First-principles data

DFT (r2SCAN) gives indium arsenide (InAs) (F-43m, cubic) (tensile axis ∥ [210], all other σ_ij = 0) an energy relative to the unstrained structure at 1% tensile strain of 0.6 meV/atom, an energy relative to the unstrained structure at 2.5% tensile strain of 3.6 meV/atom, an energy relative to the unstrained structure at 5% tensile strain of 14.2 meV/atom, an energy relative to the unstrained structure at 7.5% tensile strain of 31.3 meV/atom, an energy relative to the unstrained structure at 10% tensile strain of 54.4 meV/atom and an energy relative to the unstrained structure at 12.5% tensile strain of 82.6 meV/atom.